{"compound": "RuRh8", "space_group": "I4/mmm", "system": "dilute Cu solute", "method": "r2SCAN meta-GGA", "ΔH_sol(Cu) [eV]": 0.37, "Cu solution enthalpy at saturation [eV]": 0.37, "ΔV_rel(Cu) [Å³]": -1.4, "solution enthalpy difference (at saturation minus from the element) [eV]": 0.00}
{"compound": "ScTiN2", "space_group": "R-3m", "system": "dilute Cu dopant", "method": "r2SCAN meta-GGA", "ΔH_sol(Cu) [eV]": 1.76, "Cu solution enthalpy at saturation [eV]": 1.76, "ΔV_rel(Cu) [Å³]": -1.7, "solution enthalpy difference (at saturation minus from the element) [eV]": 0.00}